Calculated properties

With PBEsol ΔSCF on r2SCAN geometries, we obtain for a N–O defect pair (N_{P}–O_{P}) in gallium monophosphide (GaP) (charge +1, atom: O with 3 Ga at 2.01 Å, part of the defect) (remark: such values missed their lab check; one k-point can split like atoms by about 0.3 eV) a ΔEB(O 1s) relative to O_P (q = +1) of -0.03 eV.

With HSE06-D3(BJ)//r2SCAN+rVV10, we obtain for the reaction La* + Cl* + Htfac(g) → La(tfac)* + HCl(g) (tfac = trifluoroacetylacetonate) at a top La atom (originally bonded to 8 Cl) on LaCl3(10-10) (1.96 nm² cell) (remark: not checked against measurements) a reaction energy of the ligand's uptake of -0.16 eV.

With RPBE, we obtain for a dangling bond of Ge3≡Ge• type near the Ge(001)/SiO2 interface (0.7 Å into the Ge from interface 1, total charge 0, reaction: Ge• + HF → Ge-F + H) (remark: one path at one site in one model; an end point may not be fully relaxed; not checked against measurements) a reaction energy ΔEr with non-interacting reactants and non-interacting products of 1.68 eV.

With rev-vdW-DF2, we obtain for the band of the symmetric Si-O stretch of O bonded to C and Si (the lower in wavenumber of 2 such; one mode per cell) at the reacting site after the step O-H* + SiPh(OMe)3 → O-SiPh(OMe)2* + MeOH on hydroxylated α-Al2O3(0001) with a bridging OH density of 15.3 nm⁻² (supercell cross-section 1.4 nm²) (remark: the product may have lower forms) an average length of the stretching bonds of 1.670 Å.

With HSE06, we obtain for a Se–Te defect pair (Se_{Si}–Te_{Si}) in elemental silicon (Si) (μ_tot(q = +2) = 0 μB, μ_tot(q = +1) = 1 μB) (remark: such values missed their lab check) an E(q = +2, Req of q = +1) − E(q = +2, Req of q = +2) of 0.04 eV, a S (q = +2, from the q = +1 geometry) of 2.1, an effective harmonic phonon energy of the q = +2 potential energy curve in the +2/+1 configuration coordinate diagram of 18 meV, an E(q = +1, Req of q = +2) − E(q = +1, Req of q = +1) of 0.03 eV, a S (q = +1, from the q = +2 geometry) of 2.0 and an effective harmonic phonon energy of the q = +1 potential energy curve in the +2/+1 configuration coordinate diagram of 18 meV.

With HISS, we obtain for an N vacancy near the interface of pseudomorphic Al0.25Ga0.75N on GaN(0001) (4.2 Å into the GaN from interface 1, the Ga face, (0001), of GaN against Al0.25Ga0.75N, total charge +2, reaction: H in the N vacancy → the vacancy + H on a nearby anion) (remark: one path at one site in one model; not checked against measurements) a forward energy barrier of 2.67 eV.

Calculations on atomic N adsorbed on Rh(111) precovered with 1.9 (Cp) per nm² (1.57 nm² cell) with r2SCAN+rVV10//rev-vdW-DF2 (remark: the same calculation in rev-vdW-DF2 missed its lab check on clean surfaces; the slab's lower magnetic state isn't used) yield a formation energy referenced to gas-phase NH3 and H2 of 0.39 eV.

Calculations on interstitial H near the Al2O3/Ge(001) interface (0.9 Å into the amorphous Al2O3 from interface 1, the upper (001) face of Ge against Al2O3, bonded to 1 O at charge +1, bonded to 1 O at charge -1, Fermi level at the VBM of Ge, against H2 molecules) with HSE06 (remark: one site in one model; not checked against measurements) yield a formation energy for a defect charge of +1 of -0.73 eV.

Calculations on B trapped at a vacancy of V in VC (space group Fm-3m) (B next to 4 C, host C displaced off the lattice sites) with PBEsol on rescaled r2SCAN geometries (remark: not checked against measurements; run without spin, though r2SCAN would give the crystal moments; the lone vacancy reconstructs, with host C displaced off the lattice sites) yield an Eb of interstitial B to the vacancy (no ZPE, Eb > 0 for attraction) of 2.41 eV and a zero-point-corrected vacancy binding energy E_bind of interstitial B (ZPE from r2SCAN, positive when binding is favorable) of 2.43 eV.

Calculations on rupture of the Si–O linkage of Si(OSiH3)2(OH)-OH (a molecular model of SiO2) on attack by HF together with HCl in water (associative reaction path, 1 M etchant as a preformed complex, 3 added explicit waters) with ωB97M-V/SMD//B3LYP-D4 (remark: this method missed its lab check) yield a maximum Gibbs energy rise from the reactants or any minimum to a later transition state at 25 °C of 57.4 kJ/mol and a log10 of the Eyring rate constant per bond (s⁻¹) at 25 °C and 1 M preassociated etchant of 2.7.

Calculations on the O atom (of those within 4 Å) whose 1s level changes most at an O vacancy holding one H (charge +1) in a-InZnO (In:Zn = 1:3) with HSE06 on r2SCAN geometries (remark: such values missed their lab check; a learned potential made the glass; some sites aren't minima in HSE06; some sites include a lasting rearrangement of the glass) yield an average absolute quadrupolar coupling constant C_Q of O-17, 4 sites bonded to 4 Zn of 2.69 MHz.

Calculations on Re incorporated on the C sublattice in 4H-carborundum (4H polytype, C k site, charge state +3, Re relaxed off-site, free-carrier scattering neglected, defect concentration 1×10²⁰ cm⁻³, T = 300 K, RTA) with r2SCAN + T-matrix and Boltzmann transport (remark: this method missed its lab check on dopants that give free carriers; the defect's scattering is probably a little low) yield a phonon frequency at 50% thermal conductivity accumulation of 2.1 THz and a MFP at the 50% point of the phonon thermal conductivity accumulation function of 820 nm.

With harmonic transition-state theory on r2SCAN+rVV10//rev-vdW-DF2, we obtain for the reaction IrCp(CO)2* + O* → Ir(CO)2* + cyclo[CH(O)CHCHCHCH]* on Ir(100) (remark: the same calculation in rev-vdW-DF2 missed its lab check on barriers; a much lower path may exist) a 300 °C reverse rate constant per site at unit coverages, log10(k/s⁻¹) of -0.2.

With ωB97M-V//ωB97X-D3(BJ), we obtain for the metathesis reaction BBr3 + SiCl4 → BBr2Cl + SiBrCl3 in the gas phase (remark: not checked against measurements) a ΔHr(T = 298 K) of -4.4 kJ/mol, a Gibbs free energy of the products relative to the reactants at 100 °C and 1 bar of -12.1 kJ/mol, a Gibbs free energy of the products relative to the reactants at 200 °C and 1 bar of -14.1 kJ/mol, a Gibbs free energy of the products relative to the reactants at 300 °C and 1 bar of -16.1 kJ/mol and a Gibbs free energy of the products relative to the reactants at 400 °C and 1 bar of -18.1 kJ/mol.

Calculations on an In atom (bonded to 5 O; 3.53 Å from the defect) at interstitial H (charge -1; as H on metal; nearest metals Ga at 1.7 Å, Zn at 1.7 Å, Ga at 2.5 Å, In at 3.5 Å and In at 3.6 Å) in amorphous InGaZnO_x (In/Ga/Zn molar ratio 2/3/1) with LAK on r2SCAN geometries (remark: such values missed their lab check, which had only other elements; a learned potential made the glass; usually not the lowest form at this charge; includes a lasting rearrangement of the glass) yield a nuclear quadrupole interaction constant C_Q(¹¹⁵In) of 269 MHz.

With PBEsol ΔSCF on r2SCAN+rVV10 geometries, we obtain for a surface Co atom (bonded to H and 9 Co, and to C of the adsorbate; 0.1 Å above the adsorbate-free surface's top heavy atom) beside intact adsorbed AlMe2Cl on pristine cobalt (0001) substrate (surface coverage 1.19 nm⁻²) (remark: its lab check passed, but had no case like this; partly dissociated, with a bond stretched by over 18%; at best metastable, as a reacted form is lower; about the mean of a spin-split line) a XPS chemical shift of Co 2p3/2 from the substrate component of -0.15 eV.

With r2SCAN+rVV10, we obtain for a shorted capacitor of polar (Pca21) ZrO2 (001) between Co-ended CoSi2(001) electrodes (8 cation planes thick, fluorite-type CoSi2 strained to fit the film, abrupt single-domain model, polarization counted from cubic fluorite, polarized from bottom to top, with one O moved from the film's outermost layer into the electrode at the top interface, one per 53 Å², neutral cell) (remark: not checked against measurements) an excess Bader electron count due to the defect, summed over the bottom electrode's own atoms of 0.08, a number of electrons donated by the defect to the top electrode's own atoms (Bader analysis) of -0.85, a net Bader charge of the moved O of -1.58 e and a penetration depth of the moved O into the electrode, measured from its first metal plane of 2.71 Å.

With LAK on r2SCAN geometries, we obtain for GaN (space group P63mc) doped with 1.2×10²¹ cm⁻³ Pb (2.78% of the Ga sublattice) (periodic neutral impurities, r2SCAN lattice of the undoped host, spin-orbit coupling neglected) (remark: not checked against measurements; one dopant per cell can't show mixed charge states) a number of delocalized host-band carriers per dopant atom of 0.00.

With transition-state theory with Eckart tunneling on CCSD(T)//ωB97X-D3(BJ), we obtain for the gas-phase protolysis Sn(CH3)3(OH) + H2O → Sn(CH3)2(OH)2 + CH4 (remark: the same calculation in ωB97M-V missed its lab check on rates; its basis overbinds saddles with such heavy atoms, so the barrier is probably too low) a log₁₀[k∞(100 °C)/(cm³ molec⁻¹ s⁻¹)] of -32.4, a log₁₀[k∞(200 °C)/(cm³ molec⁻¹ s⁻¹)] of -28.5, a log₁₀[k∞(300 °C)/(cm³ molec⁻¹ s⁻¹)] of -26.0 and a log₁₀[k∞(400 °C)/(cm³ molec⁻¹ s⁻¹)] of -24.1.

Calculations on Fe on Ga's site next to P on N's site in wurtzite GaN (space group P63mc) (charge 0, spin 5/2, about C3v symmetry, nucleus: Ga with 4 N at 1.94 to 1.96 Å, 4.8 Å from the atom with the most spin) with PBEsol on HSE06 geometries (remark: the isotropic part lacks core polarization) yield a Fermi contact term for ⁶⁹Ga of 6.54 MHz and a dipolar hyperfine coupling T(⁶⁹Ga) (A∥ = A_iso + 2T) of 0.54 MHz.

Calculations on the reaction Si-C + CH3OH → Si-OCH3 + H-C of one molecule with one Si-C bond in Si32C16O48H32 model of organosilicate glass (SiCOH) in which one bridge in four is CH2 (transition structure for one typical scissile bond (originally 1.86 Å), attack at Si bearing 2 O and 2 C, leaving-group C attached to 2 H and 2 Si at 108°, 110° and 118° to the intact bond) with r2SCAN+rVV10 (remark: the glass is a bond-switching model) yield a net Bader charge of the silicon atom under attack of 3.06 e, a QTAIM charge of the leaving C atom of -1.22 e, an AIM charge on the oxygen atom from the reactant molecule of -1.29 e and a Bader charge on the transferred H atom of 0.39 e.

Calculations on Si-O bond breaking by H2O in the water-solvated Si(GeH3)3-OH cluster model of SiGe (model with 3 extra explicit waters, reacting associatively in pure water) with B3LYP-D4/C-PCM (remark: this method missed its lab check) yield a rise in G at 25 °C evaluated between the same two points as the ωB97M-V barrier of 95.1 kJ/mol.

With RPBE//rev-vdW-DF2, we obtain for the reaction SiH3N(CH3)2* → N(CH3)2* + SiH3* on Si-terminated C54-TiSi2(111) precovered with 1.7 C6H6 per nm² (1.82 nm² cell) (remark: the barrier may be too high, as the path starts above the reactants' lowest state) an activation barrier relative to the adsorbed reactant of 0.35 eV.

With r2SCAN+rVV10, we obtain for the band of the umbrella of CH3 bonded to Ru and Si (2 modes per cell) at the reacting site after the step SiHMe3 → SiMe3* + H* on pristine Ru(0001) slab (supercell cross-section 1.0 nm²) (remark: such values missed their lab check in r2SCAN+rVV10; the product may have lower forms) an ω_harm (intensity-weighted mean) of 1304 cm⁻¹ and a harmonic wavenumber after deuteration (H → D) of 991 cm⁻¹.

Calculations on an N atom (bonded to H, C and N, and to Ta of the surface) of intact adsorbed benzotriazole on bare cubic TaN(100), distorted (coverage 0.65 per nm²) with PBEsol ΔSCF on r2SCAN+rVV10 geometries (remark: its lab check passed, but had no case like this; the thin slab distorts; the surface is metastable, as it has a lower form; the slab is probably too thin, so it may be 0.4 eV off) yield a N 1s core-level binding energy relative to EF (calibrated against one experimental peak) of 400.80 eV and a XPS chemical shift of N 1s from the substrate component of 2.16 eV.

With r2SCAN+rVV10, we obtain for Pmn21-HfO2 (polar orthorhombic) as a freestanding (011) slab 5 cation layers thick (indexed on a 3.4 × 5.1 × 3.8 Å cell, at -3% biaxial strain, bare, faces named by its polarization as cut) (remark: not checked against measurements; the film left that phase as it relaxed, and what it became depends on the search) a surface excess stress per side of the slab, parallel to the 6.61 Å cell axis (negative if compressive) of 5.81 N/m, an excess stress per surface transverse to the 6.61 Å cell edge (positive values tensile) of 3.91 N/m and an excess shear stress abs(σ12) per slab surface (axis 1 along the 6.61 Å lattice vector) of 1.44 N/m.

With r2SCAN with a full core hole, we obtain for an O atom (neighbours Ga at 1.86 Å (which has 4 O), Ga at 1.88 Å (4 O), Zn at 2.02 Å (4 O); 3.78 Å from the defect) at an O vacancy (charge 0; the missing O was bonded to 1 Ga and 2 Zn; nearest metals Zn at 1.4 Å, Ga at 1.5 Å, Zn at 2.2 Å, Ga at 3.2 Å and Ga at 3.5 Å) in a-GaZnO (Ga:Zn = 1:2) (spectral broadening 1 eV, measured ZnO peak used as the energy calibration standard) (remark: not checked against measurements; a learned potential made the glass) a cross section at the 1st of 2 maxima in the O K-edge NEXAFS spectrum of 1.25 Mb and a X-ray absorption cross-section σ at the 2nd of 2 O K-edge peaks of 0.39 Mb.

With r2SCAN+rVV10, we obtain for a Si dangling bond (backed by two Si and one Ge, a centre of the Pb family) near the interface of SiO2 on Si0.75Ge0.25(001) pseudomorphic to Si (0.9 Å into the Si0.75Ge0.25 from interface 1, total charge 0, reaction: Si• + H2 → Si-H + H) (remark: one path at one site in one model; the same calculation in HSE06 missed its lab check) a reaction energy ΔEr with non-interacting reactants and non-interacting products of 1.20 eV.

Calculations on one impact of a neutral 5 eV Cl atom on rearranged amorphous Si3N4 with NH2 and NH groups (projectile launched perpendicular to the surface, aimed to miss nitrogen 4.2 Å deep by 1.12 Å and silicon 5.2 Å deep by 0.41 Å, 0 K substrate, depths taken from the highest host atom, negative above it) with r2SCAN molecular dynamics (remark: one trajectory, not a mean; a learned potential made the glass) yield a projectile nearest-neighbour distance after 1.3 fs of 2.99 Å, a projectile nearest-neighbour distance after 13.3 fs of 2.42 Å, a projectile nearest-neighbour distance after 25.3 fs of 1.99 Å, a projectile nearest-neighbour distance after 37.3 fs of 2.09 Å, a projectile nearest-neighbour distance after 49.3 fs of 2.44 Å and a projectile nearest-neighbour distance after 61.3 fs of 2.11 Å.

With B3LYP-D4/C-PCM with no outer waters, we obtain for [Au(C2H6NO)(H2O)2]²⁺(aq) (square planar, singlet, ligand bound by 1 alcohol O and 1 amine N; ligand, in any protonation state: ethanolamine) an Au–ligand alcohol O bond length of 1.953 Å, an Au–N(amine) bond length of 2.022 Å, a minimum Au–O(H2O) bond distance of 2.069 Å and a d_max(Au–OH2) of 2.084 Å.

Calculations on a Cl atom (bonded to 3 Y of the surface) of reacted SiMe3Cl (split into C3H9Si (on O) and Cl (on Y)) on hydroxylated bixbyite Y2O3(111), with 3.1 bridging OH per nm² (coverage 0.52 per nm²) with PBEsol ΔSCF on r2SCAN+rVV10 geometries (remark: not checked against measurements; other products may be lower) yield a core-level shift (CLS) of Cl 2p3/2 with respect to Cl bound to Si in the free chlorotrimethylsilane molecule of -2.99 eV.

Calculations on Sc incorporated on the Si sublattice in sinoite (disilicon dinitride oxide) (charge +1, spin 1, about C1 symmetry, nucleus: Sc with 1 O at 1.85 Å and 4 N at 1.97 to 2.87 Å, part of the defect, 2.17 Å from the atom with the most spin) with HSE06 (remark: not checked against measurements; the sign means little, as η is near 1) yield a nuclear quadrupole coupling constant of ⁴⁵Sc of 50.3 MHz and an electric field gradient asymmetry parameter of 0.91.